Calculated properties

The reaction O-SiH2(NEt2)* + NH3 → O-SiH(NH2)(NEt2)* + H2 (co-reactant's ligand exchange; following O-H* + SiH2(NEt2)2 → O-SiH2(NEt2)* + HNEt2; the grafted Si is bonded to one O of the surface) on α-cristobalite SiO2(101) with a single-silanol density of 4.9 nm⁻² (cell area 1.63 nm²) was studied in HSE06-D3(BJ)//r2SCAN+rVV10 with a CCSD(T) cluster correction (remark: r2SCAN+rVV10 missed its lab check on barriers; a higher saddle may lie on the way), where its activation barrier (from the adsorbed state) equals 1.64 eV, its transition-state energy (relative to the separated reactants) equals 0.95 eV and its reverse barrier (from the adsorbed products) equals 1.71 eV.

Within HSE06-D3(BJ)//r2SCAN+rVV10, the reaction Ta-N-H* + BCl3 → Ta-N-BCl2* + HCl (next cycle's ligand exchange; following N-H* + TaCl5 → N-TaCl4* + HCl and then N-TaCl4* + NH3 → N-TaCl3(NH2)* + HCl and then N-TaCl3(NH2)* + NH3 → N-TaCl2(NH2)2* + HCl and then N-TaCl2(NH2)2* + NH3 → N-TaCl(NH2)3* + HCl and then N-TaCl(NH2)3* + NH3 → N-Ta(NH2)4* + HCl; the grafted Ta is bonded to one NH of the surface) on β-Si3N4(0001) surface with 6.0 NH2/nm² and 6.0 NH/nm² (cell area 1.50 nm²) (remark: r2SCAN+rVV10 missed its lab check on barriers) is found to have an activation barrier (from the adsorbed state) of 1.00 eV, a transition-state energy (relative to the separated reactants) of -1.23 eV, a reverse barrier (from an intermediate) of 0.82 eV and an overall barrier (largest rise from any state to a later one, desorption included) of 1.57 eV.

The etch step (*Si)2(*SiI)SiI + H2O(g) → (*Si)2(*SiI)Si(OH) + HI(g) (H2O replacing I) on Si(100)-(2×1), with one I on each dimer atom (1.18 nm² cell) was studied in HSE06-D3(BJ)//r2SCAN+rVV10 with a CCSD(T) cluster correction (remark: r2SCAN+rVV10 missed its lab check on barriers; a higher saddle may lie on the way; includes the strain of a crowded layer), where its activation barrier (from the adsorbed state) equals 1.17 eV, its transition-state energy (relative to the separated reactants) equals 1.01 eV, its reverse barrier (from the adsorbed products) equals 1.27 eV and its overall barrier (largest rise from any state to a later one, desorption included) equals 1.17 eV.

The reaction O-H* + O-WF5* → (O)2WF4* + HF (later ligand exchange; following O-H* + WF6 → O-WF5* + HF; the grafted W is bonded to two O of the surface) on hydroxylated monoclinic HfO2(-111) surface bearing 2.3 terminal OH and 2.3 bridging OH per nm² (cell area 1.31 nm²) was studied in HSE06-D3(BJ)//r2SCAN+rVV10 (remark: r2SCAN+rVV10 missed its lab check on barriers), where its activation barrier equals 1.37 eV, its reverse barrier (from the adsorbed products) equals 0.09 eV and its overall barrier (largest rise from any state to a later one, desorption included) equals 1.91 eV.

Within rev-vdW-DF2//r2SCAN+rVV10, the ligand transfer F* + Zn(C2H5)2 → C2H5* + ZnF(C2H5), which hands C2H5 to a top Al atom (originally bonded to 2 O and 2 F) on fluorinated α-Al2O3(0001), with 10.2 F per nm² (1.37 nm² cell) (remark: r2SCAN+rVV10 missed its lab check on barriers; the starting site has a lower form) is found to have an activation barrier (from the adsorbed state) of 0.05 eV, a transition-state energy (relative to the separated reactants) of -0.45 eV and a reverse barrier (from the adsorbed products) of 0.09 eV.

Within HSE06-D3(BJ)//r2SCAN+rVV10 with a CCSD(T) cluster correction, the etch step (*Ge)SiH2(OH) + HCl(g) → *GeH + SiH2Cl(OH)(g) (HCl breaking the last Si-Ge back bond) on H-covered Ge(111) with one adatom bound to each topmost Ge (cell area 1.25 nm²) (remark: r2SCAN+rVV10 missed its lab check on barriers) is found to have an activation barrier (from the adsorbed state) of 1.62 eV, a transition-state energy (relative to the separated reactants) of 1.33 eV and a reverse barrier (from the adsorbed products) of 2.17 eV.

Within RPBE//r2SCAN+rVV10, the reaction O-H* + Ga(iPr)3 → O-Ga(iPr)2* + C3H8 (first ligand exchange) on (010)-oriented β-Ga2O3 with a hydroxylated surface, 5.8 terminal and 5.8 bridge-bonded OH per nm² (1.37 nm² supercell) (remark: r2SCAN+rVV10 missed its lab check on barriers) is found to have an activation barrier (from the adsorbed state) of 0.93 eV, a transition-state energy (relative to the separated reactants) of 1.45 eV, a reverse barrier (from the adsorbed products) of 1.96 eV and an overall barrier (largest rise from any state to a later one, desorption included) of 1.45 eV.

The reaction PH3(g) → PH2* + H* (dissociative adsorption; PH2 goes to the Ga atom and H to the Bi atom) at two bonded surface atoms (bare Ga and bare Bi) on clean GaAs(110) (1.35 nm² cell) was studied in ωB97M-V//r2SCAN+rVV10 (remark: r2SCAN+rVV10 missed its lab check on barriers; a higher saddle may lie on the way), where its activation barrier (from the adsorbed state) equals 1.90 eV, its transition-state energy (relative to the separated reactants) equals 1.13 eV and its reverse barrier equals 0.99 eV.

The reaction Y-O + NH3 → Y-NH2 + H-O of one molecule with one Y-O bond in vitreous Y2Si2O7 (bond with the minimum transition-state energy among those sampled) was studied in r2SCAN on r2SCAN+rVV10 geometries (remark: barely checked against measurements; a learned potential made the glass; probably about 0.2 eV too low, to judge by coupled cluster on molecules; the search is unsure in glasses with a metal; the attacked bond doesn't fully break), where its activation barrier (from the molecule's lowest state beside the bond) equals 0.71 eV.

Within HSE06-D3(BJ)//r2SCAN+rVV10, the etch step *GaCl2 + *N + HF(g) + H2O(g) → *GaCl2-F + *N-H + H2O(g), where F is shared with Ga (HF splitting its H-F bond over GaCl2 and N, with H2O as the proton's relay) on GaN(0001), with three Cl for every four top Ga atoms (1.05 nm² cell) (remark: not checked against measurements; a higher saddle may lie on the way; other bonds change too; the polar slab has an unscreened field; the saddle covers only a later part of the step) is found to have an activation barrier (from the adsorbed state) of 2.39 eV and a transition-state energy (relative to the separated reactants) of 0.88 eV.

Within r2SCAN+rVV10, the ligand transfer F* + Hhfac → hfac* + HF, which hands hfac to the added Zn atom (originally bonded to 5 F) on ZnF2(110) slab with one more ZnF2 unit (1.65 nm² supercell) (remark: this method missed its lab check on barriers) is found to have an activation barrier (from the adsorbed state) of 0.68 eV, a transition-state energy (relative to the separated reactants) of -0.84 eV and a reverse barrier (from the adsorbed products) of 0.51 eV.

Within r2SCAN+rVV10, the reaction SiH2Cl2(g) + H* → SiH2Cl* + HCl(g) (exchange with a surface group; the two bonds swap partners) at a surface Si atom on H-covered 3C-SiC(001)-2×1 (1.52 nm² cell) (remark: not checked against measurements) is found to have an activation barrier (from the adsorbed state) of 2.61 eV, a transition-state energy (relative to the separated reactants) of 2.30 eV, a reverse barrier (from the adsorbed products) of 1.52 eV and an overall barrier (largest rise from any state to a later one, desorption included) of 2.61 eV.